PBEsol ΔSCF on r2SCAN+rVV10 geometries gives an Al atom (in CH3AlCl; bonded to C and Cl, and to 2 O of the surface) of reacted AlMe2Cl (split into CH3AlCl (on O) and CH3 (on O)) on clean amorphous InGaZnO$_{4}$ surface (coverage = 0.86/nm2) (remark: its lab check passed, but had no case like this; one small patch, and a learned potential made the glass; its calibration, in a metal, may not carry over; other products may be lower) a core-level Al 2p3/2 binding energy (from the vacuum level of the adsorbate-free surface, calibrated to one measured line) of 79.54 eV.
r2SCAN+rVV10 predicts that a loss peak (mostly the O-H stretch of OH bonded to Si) in the infrared difference spectrum (after less before, reacting groups only, field normal to the surface, 20 cm-1 line width) of the step O-H* + Hf(MeCp)2Me(OMe) → O-Hf(MeCp)2(OMe)* + CH4 on SiO$_{2}$(101) (α-cristobalite, 4.9 single silanols/nm²) (lateral cell size 1.6 nm²) (remark: such values missed their lab check in r2SCAN+rVV10; the product may have lower forms) has a harmonic wavenumber of 3773 cm-1.
HSE06-D3(BJ)//r2SCAN+rVV10 gives the etch step (*Si)SiF3 + H(g) → *Si• + SiHF3(g) (H• breaking the last Si-Si back bond) on Si(111) with every top Si atom bearing a single H (lateral cell area of 1.15 nm²) (remark: this method missed its lab check on barriers; no saddle was found; semilocal DFT tends to lower or remove radicals' barriers) an overall barrier (largest rise from any state to a later one, desorption included) of 0.28 eV.
ωB97M-V//ωB97X-D3(BJ) gives the gas-phase dissociation BMe2(NCO)⁺ → BMe2⁺ + NCO (remark: not checked against measurements) a dissociation energy at 0 K of 1.85 eV.